We ran r2SCAN on N on O's site next to N on O's site in monoclinic ZrO2 (P21/c) (charge +3, at a 3-fold site of O, C1 symmetry) and found that its bond length N-N (at the defect) is 1.172 Å and its net spin moment is 1 μB.
We ran r2SCAN+rVV10 on an N atom (in N2, which has no bond to the surface; bonded to N; accepting an H bond from O; one of 2 alike) of reacted N2O (split into N2 (with no bond to the surface) and OH (with H from the slab, on Si)) on 4H-SiC(0001) slab with one H atom bonded to each top-layer Si atom (surface coverage 1.02 nm⁻²) (remark: other products may be lower) and found that its bond length N-N is 1.09 Å, its hydrogen-bond length from H to its acceptor (accepted from O) is 2.22 Å and its height above the adsorbate-free surface's top heavy atom is 3.9 Å.
When a surface N atom (bonded to N and 2 Si; 0.9 Å below the adsorbate-free surface's top heavy atom) beside adsorbed atomic O on bare β-Si3N4(0001) (coverage 0.67 per nm²) is calculated with r2SCAN+rVV10 (remark: the surface is metastable, as it has a lower form; a bond of the surface opens), the bond length N-N is 1.41 Å, the shortest bond length N-Si is 1.65 Å and the longest bond length N-Si is 1.77 Å.
We ran r2SCAN on the N_i–Fe_Ga center in wurtzite GaN (P6_3mc) (charge state -1, Cs symmetry) and found that its bond length N-N (at the defect) is 1.402 Å and its net spin moment is 3 μB.
We ran PBEsol at r2SCAN's lattice on N on O's site next to N on O's site in InGaZnO4 (P2/m) (Ga and Zn ordered in rows, charge +1, Ci but nearly C2h symmetry) (remark: the defect has a further local mode, which wasn't calculated) and found that its bond length N-N (at the defect) is 1.403 Å.
When an N atom (in N2; bonded to N) of reacted N2O (split into N2 (on Ru) and O (on Al and Ru)) on clean RuAl(110) slab (surface coverage 1.00 nm⁻²) is calculated with r2SCAN+rVV10 (remark: other products may be lower), the bond length N-N is 1.11 Å and the height above the adsorbate-free surface's top heavy atom is 3.2 Å.
When an N atom (bonded to N) of intact adsorbed N2 on clean (0001)-oriented α-Al2O3 surface (surface coverage 0.73 nm⁻²) is calculated with r2SCAN+rVV10, the bond length N-N is 1.09 Å and the height above the adsorbate-free surface's top heavy atom is 3.4 Å.
We ran r2SCAN+rVV10 on an N atom (in N2, which has no bond to the surface; bonded to N; one of 2 alike) of reacted N2O (split into N2 (with no bond to the surface) and O (on Si)) on Si(100)-(2×1), with one F on each dimer atom (coverage 0.85 per nm²) (remark: other products may be lower) and found that its bond length N-N is 1.09 Å and its height above the adsorbate-free surface's top heavy atom is 2.3 Å.